Compound	Symmetry	Case	Theory	Surface energy [J/m²]	measured
GaP	-	(110) facet	r2SCAN+rVV10	1.1	surface energy 1.9 J/m² (zinc-blende, (110) face)
WMo2	Fmmm	(010) surface	r²SCAN	3.2	-
HgSb2	P-3m1	(0001) facet	r2SCAN+rVV10	0.4	-
RhScSi2	Pnma	(112) facet	r²SCAN	1.8	-
Mo4Nd2O15	P-1	(201) facet	r²SCAN	0.5	-
ScBiSr2O6	P2_1/c	(10-1) facet	r²SCAN	1.3	-
α-Ta5Si3	-	(001) facet	r²SCAN	2.4	-
IrPtTe3	R-3m	(0001) facet	r2SCAN+D4	0.3	-